Simulation summary

r2SCAN + T-matrix and Boltzmann transport run on 4H-SiC [P63mc], B on Si's site, 4H polytype, hexagonal (h) Si site, charge -1, no free-carrier scattering, 1e20 defects/cm³ (remark: this method missed its lab check on dopants that give free carriers; the defect's scattering is probably a little low) finished: phonon thermal conductivity normal to the c-axis at 300 K = 384 W/mK, lattice thermal conductivity along the c axis at 300 K = 320 W/mK
HSE06 (partly with r2SCAN force constants) + T-matrix and Boltzmann transport run on GaAs, Cl substitutional on As, charge +2, no free-carrier scattering (remark: the same calculation in r2SCAN missed its lab check on dopants that give free carriers; the defect's scattering is probably a little low; rough, as a distortion around the defect is nearly unstable) finished: lattice thermal conductivity κ_L (300 K, 1e17 defects/cm³) = 45.9 W/mK, κ_L at 300 K with 1 × 10¹⁸ defects/cm³ = 44.1 W/mK, phonon contribution to the thermal conductivity at 300 K with 1 × 10¹⁹ defects per cm³ = 36.2 W/mK, lattice heat conductivity for 1 × 10²⁰ defects per cubic centimetre at 300 K = 19.4 W/mK, phonon heat conductivity for 1 × 10²¹ defects per cubic centimeter at 300 K = 6.64 W/mK
HSE06 (partly with r2SCAN force constants) + T-matrix and Boltzmann transport run on β-Si3N4, C substitutional on N, 2c (on the threefold axis) N site, charge -1, no free-carrier scattering, 1e20 defects/cm³, averaged over directions (remark: the same calculation in r2SCAN missed its lab check on dopants that give free carriers; the defect's scattering is probably a little low; the change in the bonds probably reaches beyond the atoms calculated; this method makes the pure crystal's conductivity far too high) finished: lattice thermal conductivity at 300 K with defect scattering from force-constant changes only = 174 W/mK
r2SCAN + T-matrix and Boltzmann transport run on cubic C [Fd-3m, no. 227], interstitial N atom, charge -1, no free-carrier scattering, 1e20 defects/cm³ (remark: this method missed its lab check on dopants that give free carriers) finished: lattice thermal conductivity κ_L at 300 K with the defect modeled as a massless force-constant perturbation = 1040 W/mK
HSE06 (partly with r2SCAN force constants) + T-matrix and Boltzmann transport run on rhombohedral ZnInGaO4 [R3m, no. 160], interstitial Mg atom, ordered model, charge +2, no free-carrier scattering, 1e20 defects/cm³, averaged over directions (remark: the same calculation in r2SCAN missed its lab check on dopants that give free carriers; the defect's scattering is probably a little low; the real, disordered material conducts heat much less well) finished: κ_ph at 300 K for a 20 nm phonon-boundary scattering length = 4.68 W/mK, κ_ph at 300 K for a 100 nm phonon-boundary scattering length = 7.84 W/mK, κ_ph at 300 K for a 1000 nm phonon-boundary scattering length = 13.5 W/mK
r2SCAN + T-matrix and Boltzmann transport run on α-Al2O3 [R-3c], Ca on Al's site, charge -1, no free-carrier scattering, 1e20 defects/cm³ (remark: this method missed its lab check on dopants that give free carriers; the defect's scattering is probably a little low) finished: phonon thermal conductivity normal to the c-axis at 300 K = 31.6 W/mK, lattice thermal conductivity along the c axis at 300 K = 31.6 W/mK
HSE06 (partly with r2SCAN force constants) + T-matrix and Boltzmann transport run on alpha-Ga2O3 [R-3c], In on Ga's site, neutral, 1e20 defects/cm³ (remark: the same calculation in r2SCAN missed its lab check) finished: phonon thermal conductivity normal to the c-axis at 300 K = 13.7 W/mK, lattice thermal conductivity along the c axis at 300 K = 14.8 W/mK
PBEsol (partly with r2SCAN force constants) + T-matrix and Boltzmann transport run on cubic BAs, C substitutional on As, charge -1, no free-carrier scattering, 1e20 defects/cm³ (remark: the same calculation in r2SCAN missed its lab check on dopants that give free carriers; from a small supercell, whose images affect the defect strongly) finished: κ_ph at 300 K for a 20 nm phonon-boundary scattering length = 19.1 W/mK, κ_ph at 300 K for a 100 nm phonon-boundary scattering length = 54.6 W/mK, κ_ph at 300 K for a 1000 nm phonon-boundary scattering length = 126 W/mK
r2SCAN + T-matrix and Boltzmann transport run on GaP, P vacancy, charge +1, no free-carrier scattering, 1e20 defects/cm³ (remark: this method missed its lab check on dopants that give free carriers; the defect's scattering is probably a little low; a lower structure may have been missed; this charge state may not be the stable one; rough, as an atom is too loosely held to be harmonic) finished: κ_ph at 300 K for a 20 nm phonon-boundary scattering length = 5.80 W/mK, κ_ph at 300 K for a 100 nm phonon-boundary scattering length = 10.6 W/mK, κ_ph at 300 K for a 1000 nm phonon-boundary scattering length = 14.7 W/mK
r2SCAN + T-matrix and Boltzmann transport run on InP, Sn substitutional on In, charge +1, no free-carrier scattering, 1e20 defects/cm³ (remark: this method missed its lab check on dopants that give free carriers; the defect's scattering is probably a little low) finished: κ_ph at 300 K for a 20 nm phonon-boundary scattering length = 4.66 W/mK, κ_ph at 300 K for a 100 nm phonon-boundary scattering length = 12.4 W/mK, κ_ph at 300 K for a 1000 nm phonon-boundary scattering length = 30.6 W/mK
r2SCAN + T-matrix and Boltzmann transport run on MgO, Au substitutional on Mg, charge -1, no free-carrier scattering, 1e20 defects/cm³ (remark: this method missed its lab check on dopants that give free carriers; may not be converged in the phonon mesh) finished: LTC at 300 K with the defect modelled solely by its mass difference ΔM = 41.5 W/mK
HSE06 (partly with r2SCAN force constants) + T-matrix and Boltzmann transport run on bixbyite In2O3 [Ia-3], Ca on In's site, C2-symmetric In site, charge -1, no free-carrier scattering, 1e20 defects/cm³ (remark: the same calculation in r2SCAN missed its lab check on dopants that give free carriers) finished: LTC at 300 K with the defect modelled solely by its mass difference ΔM = 12.4 W/mK